First-principles data

bare WC(0001), ending in W, ordered monolayer of the amine C18H39N (R-NH2 → RNH2*, R = octadecyl), surface density 3.9 molecules per nm², 2 in each cell by r2SCAN+rVV10 on rev-vdW-DF2 geometries (remark: not checked against measurements) => ΔE$_{rxn}$ per molecule (vs uncoated surface + gas, negative if favourable) -2.72 eV, work function of the surface without the monolayer 5.15 eV
α-cristobalite SiO2(101) with 4.9 single silanols per nm², band of the symmetric C-H stretch of CH3 bonded to Mo (one mode per cell) at the reacting site after the step O-MoCl4* + AlMe3 → O-MoMeCl3* + AlMe2Cl (earlier: MoCl5 binds at O-H and loses Cl as HCl), 1.6 nm² cell by r2SCAN+rVV10 (remark: such values missed their lab check in r2SCAN+rVV10; the product may have lower forms) => harmonic wavenumber 2985 cm-1, anharmonic wavenumber estimated from a Morse potential 2858 cm-1, ν̃_harm with H replaced by ²H 2141 cm-1
near-interface Zn_Al in an a-Al$_{2}$O$_{3}$/a-In$_{3}$GaZn$_{2}$O$_{8}$ stack, at a depth of 5.2 Å in amorphous Al$_{2}$O$_{3}$ from interface 1, 5-fold coordinated by O by DFT-HSE06 (remark: one site in one model) => total spin magnetic moment (q = -1) 0.00 μB, d(Zn–O), shortest bond of the Zn atom, q = -1 1.836 Å, net atomic charge on the Zn atom from IAO population analysis, charge state -1 1.56 e
gas-phase reaction of Zr(N(CH$_{3}$)$_{2}$)4 with SiH$_{4}$ to form Zr(N(CH$_{3}$)$_{2}$)3(SiH$_{3}$) and HN(CH$_{3}$)$_{2}$ by r2SCAN-D4//ωB97X-D3(BJ) (remark: not checked against measurements) => molar reaction enthalpy Δ$_{r}$H at T = 298 K 78.8 kJ/mol
cubic TaC (space group Fm$\bar{3}$m), Be diffusion by exchange with a vacancy, substituting for Ta, as a complex with a vacant Ta site by PBEsol on r2SCAN geometries (remark: not checked against measurements; the lowest pair isn't fully relaxed; activation energies built on it missed their lab check) => migration energy for three-dimensional diffusion 4.32 eV, highest saddle-point energy for solute jumps, relative to the most stable solute–vacancy pair 4.32 eV
4H-SiC (space group P6$_{3}$mc), Si–Si defect pair (SiC–SiC), 4H polytype, charge +2, Cs symmetry, local vibrational mode: the 3rd highest of 3, in a phonon gap by DFT-r2SCAN => fraction of the mode's kinetic energy localized on the defect's Si atom 0.36, kinetic-energy fraction of the mode carried by the higher-contributing of 2 Si atoms 2.18 Å from the defect's Si 0.23, mode KE fraction on a Si neighbor at 2.18 Å from the defect Si (lower value of 2 such neighbors) 0.14, squared amplitude of the mode's normalized mass-weighted eigenvector on one Si atom 2.52 Å from the defect's Si 0.06, kinetic energy fraction of the mode localized on a Si atom near the defect 0.05, angle between the c axis and the displacement of the defect Si atom 45 deg
PbZr$_{0.5}$Ti$_{0.5}$O$_{3}$(001) thin-film capacitor (polar tetragonal P4mm phase) with VN(001) electrodes at zero bias (short circuit), 17 cation planes thick, ending in (Zr,Ti)O2, ordered alloy, rock-salt VN strained to fit the film, abrupt single-domain model by PBEsol with a finer k-mesh on r2SCAN+rVV10 geometries (remark: the same calculation in r2SCAN+rVV10 missed its lab check; sensitive to spin; carriers spilled into the film in r2SCAN+rVV10, so barriers and fields reflect a pinned band edge, not the interface; includes any change in the interface's bonding) => ferroelectric modulation of the electron barrier height (polarisation away from minus towards the electrode) 0.60 eV
the reaction Rh(hfac)(CO)2* → Rh(hfac)(CO)* + CO* on Rh(111) precovered with 4.5 C2H5 per nm², 1.57 nm² cell, hfac: hexafluoroacetylacetonate by rev-vdW-DF2 => Rh-C separation at the saddle point for the dissociating bond 2.13 Å, imaginary frequency of the transition state (magnitude, rigid slab) 88 cm-1, net atomic Bader charges summed over the adsorbate in the transition state -0.77 e, ΔZPE‡ (forward) -0.03 eV